Calculated properties

- LiGd(CN₂)₂ [P2₁/m, #11]: r2SCAN C–N nearest-neighbor distance 1.21 Å, Li–N nearest-neighbor distance 2.03 Å, Gd–N nearest-neighbor distance 2.47 Å
- AcRe2O8Br [C2/m]: r2SCAN Re–O nearest-neighbor distance 1.70 Å, Ac–O nearest-neighbor distance 2.59 Å, Ac–Br nearest-neighbor distance 3.08 Å
- Ca₂Mg₃Ag [P6₃/mmc, #194]: r2SCAN ρλ along the worst axis 15.9 ×10⁻¹⁶ Ω m²
- Mg₆CrVO₈ [P4/mmm, #123]: r²SCAN+U ⟨V_Bader⟩(Mg) 4.5 Å3, ⟨V_Bader⟩(Cr) 9.1 Å3, ⟨V_Bader⟩(V) 9.3 Å3, ⟨V_Bader⟩(O) 13.5 Å3
- UReB₄ [Pbam, #55]: r2SCAN (remark: metallic, and in good metals electrons carry most of the heat) ratio of bulk to shear moduli (K/G) 1.17, longitudinal sound velocity 6.57 km/s, sound velocity vT (shear mode) 4.15 km/s, mean acoustic wave velocity 4.57 km/s, Debye temperature θD 625 K, glass limit of κ_lat 1.7 W/mK
- La₆Rh₂Sn [C2/m, #12]: r2SCAN interband imaginary permittivity ε″ at 0.5 eV 63, interband imaginary permittivity ε″ at 0.75 eV 53, interband imaginary permittivity ε″ at 1 eV 40, interband imaginary permittivity ε″ at 1.25 eV 27, interband imaginary permittivity ε″ at 1.5 eV 24, interband imaginary permittivity ε″ at 2 eV 21
- RbBa(NH₂)₃ [C2/c, #15]: r2SCAN electron effective mass 0.47 m0
- Ag₄TiS₅ [I4, #79]: r²SCAN shifted to the HSE06 gap real part of the refractive index at 589 nm with the electric field perpendicular to c 2.99, refractive index n in the crystallographic c direction at λ = 589 nm 3.74